Ga₂TaSbO₈ (#65) by AK13 → electron effective mass 0.68 m_e
Ga2TeSe (P63mc) by r2SCAN+D3(BJ) (remark: doubtful) → electron effective mass 0.14 m_e
Ag3P11 (Cm), -3% biaxial strain in the (001) plane by r²SCAN → electron effective mass 0.47 m_e
Ag₂CdSiSTe₃ (#8) by r²SCAN → electron effective mass 0.12 m_e
YCuP₂S₆ (#163) by r2SCAN+D3(BJ) → electron effective mass 0.82 m_e
HfSnPt2S8 (C2/c) by PBEsol (remark: doubtful) → electron effective mass 0.44 m_e
WMo₃S₇Te (#156) by r2SCAN+D3(BJ) → electron effective mass 0.42 m_e
CO₂ (#60), at 0.5 GPa by rev-vdW-DF2 → electron effective mass 0.73 m_e
ZrGeO₄ (#166) by PBEsol → electron effective mass 0.47 m_e
InSc₃N₄ (#160), +2.4% biaxial strain in the (0001) plane by r²SCAN → electron effective mass 0.30 m_e
beta-SnSe, +3% biaxial strain in the (001) plane by r²SCAN (remark: doubtful: the gap is so narrow that the bands may be inverted) → electron effective mass 0.22 m_e
Pb2ZrSnO6 (Pmm2), +1% biaxial strain in the (001) plane by PBEsol → electron effective mass 0.35 m_e
Zr₂TiPtS₈ (#10), +1.2% uniaxial strain along [010] by rev-vdW-DF2 (remark: doubtful: the gap is so narrow that the bands may be inverted) → electron effective mass 1.31 m_e
InAlPAs (P3m1), -3% uniaxial strain along [1-100] by PBEsol (remark: doubtful) → electron effective mass 0.36 m_e
ScF₃ (#194) by WC → electron effective mass 3.40 m_e
AgYTe2 (I-42d) by SCAN → electron effective mass 0.99 m_e
CH2ClI (Pna21), at 4 GPa by TASK (remark: doubtful) → electron effective mass 1.42 m_e
C₄H₈N₃O₄P (#1), at 3 GPa by LDA (remark: doubtful) → electron effective mass 2.24 m_e
alpha-SrSiO3 (C2/c) by r²SCAN → electron effective mass 0.47 m_e
C₃₀H₁₂O₄ (#2), at 8 GPa by rVV10 → electron effective mass 1.83 m_e
Cd₃Bi₂S₂Cl₈ (#12) by r2SCAN+D3(BJ) → electron effective mass 0.80 m_e
Ba₄SnGe₃O₁₂ (#1), +2% biaxial strain in the (001) plane by r²SCAN → electron effective mass 0.54 m_e
BeHg3S4 (P-43m), +2.4% biaxial strain in the (001) plane by vdW-DF3-opt1 (remark: doubtful: the gap is so narrow that the bands may be inverted) → electron effective mass 0.06 m_e
B2Al5P7 (R3m), at 2 GPa by PBEsol → electron effective mass 0.37 m_e